Calculated properties

| Compound | Symmetry | System | Functional | Result |
|---|---|---|---|---|
| monoclinic platinum nickel germanide PtNi3Ge4 | Pm | -1% biaxial strain in the (100) plane | DFT (PBE) | maximum distance from Pt to its first-shell neighbors 2.871 angstrom; out-of-plane strain ε⊥ for the (100) orientation 1.090 % |
| VPtSe4 | C2/m | +2.4% biaxial strain in the (100) plane | PBE+D3(BJ) | maximum distance from Pt to its first-shell neighbors 2.550 angstrom; out-of-plane strain ε⊥ for the (100) orientation -2.514 % |
| monoclinic platinum palladium nickel germanide PtPdNi2Ge4 | Pm | -1.2% uniaxial strain along [010] | DFT (PBEsol) | maximum distance from Pt to its first-shell neighbors 2.909 angstrom; strain averaged over the two transverse directions 0.483 % |
| monoclinic platinum silicide Pt6Si5 | P2_1/m | -1% uniaxial strain along [010] | DFT (r2SCAN) | maximum distance from Pt to its first-shell neighbors 3.017 angstrom; strain averaged over the two transverse directions 0.338 % |
| orthorhombic platinum nickel silicide PtNi3Si4 | Pmc2_1 | - | DFT (PBE) | maximum distance from Pt to its first-shell neighbors 2.791 angstrom |
| monoclinic iridium platinum nickel silicide IrPt2NiSi4 | Pm | at 4 GPa | DFT (PBE) | maximum distance from Pt to its first-shell neighbors 2.922 angstrom; relative volume change -2.059 % |
| Pt2GeSi | Pmn21 | +0.5% biaxial strain in the (010) plane | DFT (PBEsol) | maximum distance from Pt to its first-shell neighbors 3.038 angstrom; out-of-plane strain ε⊥ for the (010) orientation -0.553 % |
| Fe4PtNi3 | Cmmm | - | DFT (PBE) | maximum distance from Pt to its first-shell neighbors 2.598 angstrom |
| monoclinic Pt3Cd4 intermetallic | C2/m | -0.5% biaxial strain in the (001) plane | DFT (PBE) | maximum distance from Pt to its first-shell neighbors 2.865 angstrom; out-of-plane strain ε⊥ for the (001) orientation 0.525 % |
| orthorhombic PtNi2 intermetallic | Immm | -3% uniaxial strain along [100] | DFT (PBEsol) | maximum distance from Pt to its first-shell neighbors 2.579 angstrom; strain averaged over the two transverse directions 0.931 % |
| monoclinic palladium platinum nickel silicide PdPt2NiSi4 | Pm | at 4 GPa | DFT (r2SCAN) | maximum distance from Pt to its first-shell neighbors 2.896 angstrom; relative volume change -2.080 % |
| orthorhombic Mn2PtNi5 intermetallic | Pmmm | +1% uniaxial strain along [100] | DFT (PBEsol) | maximum distance from Pt to its first-shell neighbors 2.584 angstrom; strain averaged over the two transverse directions -0.344 % |
| monoclinic Pt2Ni2GeSi3 | Pm | +1% uniaxial strain along [100] | DFT (PBEsol) | maximum distance from Pt to its first-shell neighbors 2.852 angstrom; strain averaged over the two transverse directions -0.342 % |
| HfPtSe2Te2 | Pm | -1.5% biaxial strain in the (100) plane | PBE+D3(BJ) | maximum distance from Pt to its first-shell neighbors 2.775 angstrom; out-of-plane strain ε⊥ for the (100) orientation 1.810 % |
| monoclinic Pt4GeSi3 | Pm | +1% uniaxial strain along [010] | DFT (PBEsol) | maximum distance from Pt to its first-shell neighbors 2.980 angstrom; strain averaged over the two transverse directions -0.390 % |
| orthorhombic titanium platinum silicide TiPtSi | Pnma | -4.5% biaxial strain in the (001) plane | DFT (PBEsol) | maximum distance from Pt to its first-shell neighbors 3.113 angstrom; out-of-plane strain ε⊥ for the (001) orientation 3.866 % |
| orthorhombic Fe3Pt4Ni5 intermetallic | Pmmm | +2.4% uniaxial strain along [001] | DFT (PBEsol) | maximum distance from Pt to its first-shell neighbors 2.709 angstrom; strain averaged over the two transverse directions -0.829 % |
| orthorhombic nickel platinum silicide Ni4Pt2Si3 | Amm2 | +1% uniaxial strain along [010] | DFT (PBE) | maximum distance from Pt to its first-shell neighbors 2.438 angstrom; strain averaged over the two transverse directions -0.458 % |
| FePtPdNi | Pmmm | - | DFT (PBE) | maximum distance from Pt to its first-shell neighbors 2.728 angstrom |
| orthorhombic Mn2FePtZn4 intermetallic | Pmmm | -1% uniaxial strain along [100] | DFT (PBEsol) | maximum distance from Pt to its first-shell neighbors 2.677 angstrom; strain averaged over the two transverse directions 0.322 % |
| IrPt3Ge2Si2 | Pm | +1% biaxial strain in the (001) plane | DFT (PBE) | maximum distance from Pt to its first-shell neighbors 3.169 angstrom; out-of-plane strain ε⊥ for the (001) orientation -0.969 % |
| monoclinic platinum nickel silicide Pt3NiSi4 | Pm | +2% biaxial strain in the (010) plane | DFT (PBE) | maximum distance from Pt to its first-shell neighbors 2.962 angstrom; out-of-plane strain ε⊥ for the (010) orientation -2.337 % |
| PtPdGe2 | Pmc21 | - | DFT (PBEsol) | maximum distance from Pt to its first-shell neighbors 2.964 angstrom |
| PtPdSi2 | Pmc21 | - | DFT (PBE) | maximum distance from Pt to its first-shell neighbors 2.943 angstrom |